Computed values

Task: estimate the DFT (r2SCAN) result for Ga$_2$MnPt$_3$ (space group #164) (remark: not the ground state; without LO-TO splitting).
Answer: top optical phonon 218 cm-1

Q: What does hybrid DFT (HSE06) give for Co4PtAl5 (space group P4/mmm)?
A: The density of states within about 0.2 eV of the Fermi level is 0.130 states/eV per atom.